## dissociation of adsorbed SiBrCl2 to adsorbed SiCl2 and Br on Sc/Si-terminated ScSi(010) (unit cell with c < a < b)
r2SCAN+rVV10//rev-vdW-DF2 results
remark: not checked against measurements
surface reaction energy ΔE, each adsorbate in its own cell: -1.29 eV

## amorphous ternary oxide containing gallium and zinc in a mole ratio of 1 to 1, O atom (bonded to 2 Ga and 1 Zn; 1.93 Å from the defect) at an O vacancy (charge +2; the missing O was bonded to 1 Ga and 3 Zn; nearest metals Ga at 2.2 Å, Zn at 2.7 Å, Zn at 2.8 Å, Zn at 2.8 Å and Zn at 3.1 Å)
r2SCAN results
remark: not checked against measurements; a learned potential made the glass; includes a lasting rearrangement of the glass; without the cell's charged background, about 0.2 eV higher per unit of positive charge; with the core hole its sign may differ
initial-state oxygen 1s core-electron binding energy minus its mean value in the film without defects: 0.56 eV
initial-state oxygen 1s core-electron binding energy minus that of the same atom without the defect: 0.66 eV

## amorphous phase of Ta2O5, one Ne atom, at one cell's bottleneck, in a ring of 5 Ta and 5 O atoms, centred 1.79 Å from the nearest atom of the undisturbed glass, closest contact Ne to O 2.19 Å, at the transition state
r2SCAN+rVV10 results
remark: a learned potential made the glass
rigid-host harmonic ω_max of the guest: 400 1/cm
2nd highest harmonic frequency of the guest (host atoms fixed): 300 1/cm

## Ta–O bond cleavage in TaO(OH)2-OTaO(OH)2 (a cluster model of Ta2O5) by HF2⁻ in aqueous solution, no further explicit waters, etchant at 1 mol/L, a path on which the metal first binds the new group
r2SCAN-D4/SMD//B3LYP-D4 results
remark: this method missed its lab check; no saddle was found, so a constrained structure stands in for it; includes the metal's uptake of water; the metal may hold too few waters; with so few waters the separated reactants lie too high, so the etchant seems too reactive; forms with a further bridge, which can be much lower, were left out
free energy at 25 °C of the third activated complex (cleavage of the Ta-O bond) with the separated reactants taken as zero: -65.9 kJ mol⁻¹

## otherwise clean AlN(10-10) surface, reaction NH2* + H* → NH* + H2(g) (elimination from an adsorbed fragment; the group's H leaves with the other site's H) at two bonded surface atoms (Al-NH2 and N-H), 1.23 nm² cell
rev-vdW-DF2//r2SCAN+rVV10 results
remark: not checked against measurements; other bonds change too; the initial surface has a lower form; the path's product lies well above the lowest; the surface rearranged as it relaxed
reaction energy to the separated products: 4.21 eV
E_rxn, adsorbed final state, no desorption: 4.11 eV

## the product complex of the gas-phase ligand exchange MoO2(CH3)Br + Al(CH3)3 → MoO2(CH3)2 + Al(CH3)2Br, singlet
ωB97X-D3(BJ) results
Al-Br bond distance (bond that forms during the reaction): 2.46 angstrom
bond order (Mayer) of the Al–Br bond formed on going from reactants to products: 0.53

## α-cristobalite SiO2(101) with 4.9 F per nm², ligand transfer F* + HfCl4 → Cl* + HfFCl3, which hands Cl to a top Si atom (originally bonded to 3 O and 1 F), 1.63 nm² cell
HSE06-D3(BJ)//r2SCAN+rVV10 results
remark: not checked against measurements
adsorption energy before reaction (negative if bound): -0.50 eV
net reaction energy including product desorption, relative to the separated reactants: 0.30 eV
reaction energy to the adsorbed products, referenced to the separated reactants, excluding desorption: -0.23 eV
E_des of the gaseous product: 0.53 eV

## aqueous Ti(OH)3-OTi(OH)3 + HBr reaction (Ti–O cleavage, TiO2 cluster model), 3 further explicit waters, etchant at 1 mol/L, its parts already together, a path on which the metal first binds the new group
ωB97M-V/SMD//B3LYP-D4 results
remark: this method missed its lab check; rough, as its top isn't a saddle; the metal has fewer neighbors than in many solids, so may react far more easily than its film; the metal may hold too few waters; ωB97M-V's barriers on metals are below measured ones; forms with a further bridge, which can be much lower, were left out
common logarithm of the transition-state theory (TST) rate per bond per second with 1 molar pre-associated etchant at 25 °C: 3.6